Computed values

With DFT (r2SCAN), we obtain for an O atom (bonded to 2 In and 2 Zn; 3.32 Å from the defect) at interstitial H (charge +1; as a hydroxyl; nearest metals Ga at 2.4 Å, Ga at 2.5 Å, Zn at 2.7 Å, Ga at 3.0 Å and Ga at 3.1 Å) in amorphous InGaZnO₄ (remark: not checked against measurements; a learned potential made the glass; without the cell's charged background, about 0.2 eV higher per unit of positive charge; with the core hole its sign may differ) an initial-state O 1s binding-energy shift (relative to its element's mean in the defect-free film) of -0.54 eV and an initial-state O 1s binding-energy shift (relative to the same atom without the defect) of -0.03 eV.